Crystal & Space group & Theory & Remark & Energy relative to the composition-weighted average of CsRbMg₂P₂ and CsRbCd₂P₂ in their P4mm forms [meV/atom] \\
\hline
orthorhombic Cs₂Rb₂Mg₃CdP₄ & Fmm2, #42 & HSE06 hybrid DFT & doubtful: it includes the strain energy of another functional's geometry & -3.540 \\